Simulation summary

LAK predicts that ordered MgTe₀.₅S₀.₅ (No. 8) has a formation energy of -1.3 eV per atom.